Calculated properties

Formula; Space group; Theory; Result
Sn2ZnHgP4; I-4; rev-vdW-DF2; computed bandgap energy 0.18 eV
Sn4SeS5; Pm; optPBE-vdW; formation energy from the elements -0.48 eV per atom
AlAgGeS4; I-4; DFT (PBEsol); me* 0.34 m0
HfLuNO2; I212121; DFT (PBEsol); formation energy from the elements -2.89 eV per atom